First-principles data

| compound | space group | case | theory | remark | result |
|---|---|---|---|---|---|
| FeO6SbZn2 | No. 146 | at 600 K | r2SCAN+U | - | cubic forces at classical thermal displacements percent of harmonic 21; four phonon percent of heat carrying phonons scattering 22; tunnelling percent of conductivity 24 |
| K2Sn2S5 | C2/c | electrons | r2SCAN+SOC | - | Seebeck coefficient at 300 K (doping 1e+18 per cm³) -515 μV/K; Seebeck coefficient at 300 K (doping 1e+19 per cm³) -319 μV/K; Seebeck coefficient at 300 K (doping 1e+20 per cm³) -143 μV/K; Seebeck coefficient at 300 K (doping 1e+21 per cm³) -43 μV/K |
| Fe2O7V2 | No. 12 | - | r2SCAN+U and HSE06 | - | strongest infrared line 729 cm-1; strongest infrared line's intensity 3964 km/mol; total infrared intensity 16899 km/mol; highest polar longitudinal frequency 1002 cm-1 |
| BaO6Se2Sr | No. 148 | n-type conduction | r2SCAN+SOC | - | Seebeck coefficient at 900 K (doping 1e+18 per cm³) -805 μV/K; Seebeck coefficient at 900 K (doping 1e+19 per cm³) -607 μV/K; Seebeck coefficient at 900 K (doping 1e+20 per cm³) -408 μV/K; Seebeck coefficient at 900 K (doping 1e+21 per cm³) -207 μV/K |
| Mg2ScCr3Se8 | R-3m | - | r2SCAN meta-GGA | - | highest phonon frequency 318 cm-1; highest longitudinal phonon frequency at gamma 307 cm-1; mean phonon frequency 182 cm-1; Debye temperature of the mean phonon frequency 348 K; widest phonon gap 0 cm-1; zero point energy 33.8 meV/atom |
| As3Ba | No. 12 | - | r2SCAN+SOC | The undoped crystal's own electrons and holes change the coefficient by 10 μV/K or more up to 10²⁰ per cm³ at 300 K, up to 10²⁰ at 600 K and up to 10²⁰ at 900 K, and the second set's often at heavier doping and lower temperature too. Those values, of which some even have their sign reversed, hang on the overlap, and on giving electrons and holes the same relaxation time. r2SCAN can close a real gap | undoped Seebeck coefficient (third, 300 K) -74 μV/K; undoped Seebeck coefficient (third, 600 K) -125 μV/K; undoped Seebeck coefficient (third, 900 K) -163 μV/K |
| CuLi2Sb | No. 216 | at 300 K | r2SCAN meta-GGA | - | frequency below which heat is carried (50%) 65 cm-1; frequency below which heat is carried (90%) 98 cm-1 |
| CrFe3O8Zn2 | No. 166 | at 300 K | r2SCAN+U | - | frequency below which heat is carried (50%) 64 cm-1; frequency below which heat is carried (90%) 149 cm-1 |